First-principles data

2H-AlN, P interstitial, defect charge of -1 / DFT (r2SCAN) / P self-force constant along the softest principal axis: 6.1 eV/Å² / intermediate principal value of the onsite force-constant tensor Φii of the phosphorus atom: 30.5 eV/Å² / on-site spring constant k_max of phosphorus in the direction of greatest stiffness: 36.8 eV/Å²